Simulation summary

Compound; Symmetry; Functional; Mean electron mass [electron masses]
BiCl6CsPb; P312, no. 149; r²SCAN; 0.86